Calculated properties

formula	space group	case	theory	result
Mg2Ti3Pd19Au4	C2/m	(001) surface, slab: large	RPBE	adsorption energy of H by RPBE -0.19 eV; adsorption energy of OH by RPBE 1.18 eV; adsorption energy of H less that of OH by RPBE -1.36 eV
Br2Ge(2 0 1) surface	Pnma, #62	-	r2SCAN+rVV10	surface energy 0.11 J/m²